the hydroxylated monoclinic ZrO₂(001) surface bearing 7.5 bridging OH/nm², after 7.5 OH/nm² were substituted by Cl (1.07 nm² cell) was studied in r2SCAN+rVV10 (remark: from a provisional projection), where its ICOHP_avg,before of retained Zr–O back bonds for surface Zr that ends up bonded to 2 added Cl equals -3.93 eV and its bond-averaged ICOHP for intact back bonds from surface Zr with 2 added Cl to neighboring O, after modification equals -4.63 eV.
Within r2SCAN+rVV10, hydroxylated α-Al2O3(1-102), with 4.1 terminal OH and 4.1 bridging OH per nm², after adsorbing 3.3 HF per nm² (1.22 nm² cell) (remark: from a provisional projection; the starting surface has a lower form) is found to have an ICOHP_avg,before of retained Al–O back bonds for surface Al that ends up bonded to 1 added F of -4.15 eV and a bond-averaged ICOHP for intact back bonds from surface Al with 1 added F to neighboring O, after modification of -4.58 eV.